DFT results

formula	system	method	remark	result
HfS2 (P-3m1) with V on 4.17% of the Hf sites (6.2×10²⁰ cm⁻³)	bulk layered crystal, periodic array of neutral dopants, at the undoped r2SCAN+rVV10 lattice	r2SCAN+rVV10	not checked against measurements	mean stress-free linear lattice strain -0.251 %; lattice strain parallel to c on releasing the cell constraint -0.147 %; fractional change in lattice spacing normal to c if the supercell were relaxed -0.303 %; ratio of linear lattice strain to dopant concentration, ε/N -4.05 Å³; calculated ΔE_g from dopant-induced strain only -0.028 eV
Si-doped InAlP₂ (P-4m2, 1.4×10²¹ cm⁻³, 12.5% of In sites substituted)	ordered alloy, periodic array of neutral dopants, at the undoped r2SCAN lattice	DFT (r2SCAN)	not checked against measurements; rough, as the carriers share unlike valleys	mean stress-free linear lattice strain -0.704 %; lattice strain parallel to c on releasing the cell constraint -0.466 %; fractional change in lattice spacing normal to c if the supercell were relaxed -0.822 %; ratio of linear lattice strain to dopant concentration, ε/N -5.17 Å³; calculated ΔE_g from dopant-induced strain only -0.049 eV
GaP (F-43m) at a substitutional Se doping level of 7.7×10²⁰ cm⁻³ (P-site dopant fraction x = 3.12%)	periodic array of neutral dopants, at the undoped r2SCAN lattice	DFT (r2SCAN)	not checked against measurements; rough, as the carriers share unlike valleys	mean stress-free linear lattice strain 0.139 %; ratio of linear lattice strain to dopant concentration, ε/N 1.80 Å³; calculated ΔE_g from dopant-induced strain only 0.007 eV
Si-doped α-Ga₂O₃ (R-3c) with 6.25% of the Ga sites substituted (2.6×10²¹ cm⁻³)	periodic array of neutral dopants, at the undoped r2SCAN lattice	DFT (r2SCAN)	not checked against measurements	mean stress-free linear lattice strain 0.083 %; lattice strain parallel to c on releasing the cell constraint 0.142 %; fractional change in lattice spacing normal to c if the supercell were relaxed 0.053 %; ratio of linear lattice strain to dopant concentration, ε/N 0.32 Å³; calculated ΔE_g from dopant-induced strain only -0.027 eV
C2/m β-Ga₂O₃ with 8.33% V-for-Ga substitution (3.2×10²¹ dopants per cm³)	periodic array of neutral dopants, site beside 6 O, at the undoped r2SCAN lattice	DFT (r2SCAN)	not checked against measurements	mean stress-free linear lattice strain 0.181 %; linear strain along a after variable-cell relaxation 0.094 %; strain along the b lattice vector with the cell unconstrained 0.287 %; free-cell lattice strain normal to the (a, b) plane 0.162 %; ratio of linear lattice strain to dopant concentration, ε/N 0.57 Å³; calculated ΔE_g from dopant-induced strain only -0.042 eV
BP (F-43m) at a substitutional Be doping level of 6.7×10²⁰ cm⁻³ (B-site dopant fraction x = 1.56%)	periodic array of neutral dopants, at the undoped r2SCAN lattice	DFT (r2SCAN)	not checked against measurements	mean stress-free linear lattice strain 0.127 %; ratio of linear lattice strain to dopant concentration, ε/N 1.90 Å³; calculated ΔE_g from dopant-induced strain only 0.005 eV
BP:S (F-43m, [S] = 2.7×10²¹ cm⁻³, 6.25% of the P sublattice)	periodic array of neutral dopants, at the undoped r2SCAN lattice	DFT (r2SCAN)	not checked against measurements	mean stress-free linear lattice strain -0.047 %; ratio of linear lattice strain to dopant concentration, ε/N -0.18 Å³; calculated ΔE_g from dopant-induced strain only -0.002 eV
bulk Ge (Fd-3m) containing Mg_Ge defects at a site fraction of 1.56% (6.8×10²⁰ cm⁻³)	periodic array of neutral dopants, at the undoped r2SCAN lattice	DFT (r2SCAN)	-	mean stress-free linear lattice strain 0.223 %; ratio of linear lattice strain to dopant concentration, ε/N 3.26 Å³